First-principles data

crystal  symmetry  case  functional  remark  result
(111)-oriented Rh3Ni surface  Pm-3m  thickness t = 4.3 Å  PBEsol+DMFT  -  maximum long-time d-shell magnetic moment in the paramagnetic phase 0.467 Bohr magnetons; highest instantaneous on-site magnetic moment of the d electrons 1.312 Bohr magnetons; quasiparticle mass renormalization 1.736
Sr6ZnIn  C2/m  Hf replacing Sr (HfSr) (12-fold site), substituted fraction x = 1/24  PBEsol  -  a 7.932 Å; lattice parameter b 7.931 Å; lattice parameter c 10.79 Å; average distance from the dopant site to its 12 nearest neighbors 3.960 Å; relative variation of the volume per atom -3.624 %
ordered As2S1.5Te1.5  Cm  2D sheet, 2-layer slab  HSE06@PBE  doubtful  VBM depth below vacuum 6.07 eV
SnPbGe4Si10  Amm2  -  TASK  -  strong-absorption edge at α = 10 × 10⁴ cm⁻¹ 2.446 eV; R at 589 nm 37.26 %; refractive index n (λ = 589 nm) 4.129; optical extinction coefficient at a wavelength of 589 nm 0.130; refractive index n (λ = 193 nm) 1.131; optical extinction coefficient at a wavelength of 193 nm 2.782
V6PtAl  Pm-3  neutral Al-on-Pt antisite, 32-atom cell, from the pure elements  r2SCAN  -  formation enthalpy 1.29 eV
(110)-oriented ordered TlBr0.8I0.2 surface  C2/m  thickness t = 8.9 Å  r2SCAN  -  surface formation energy 0.18 J m-2
SrSnS2  P21/m  (010) surface, 8.3 Å film  EV93  -  VBM depth below vacuum 4.09 eV
Zn2HgS3  Cmc2_1  -  LDA  doubtful: it includes the strain energy of another functional's geometry  ΔEf -0.70 eV atom⁻¹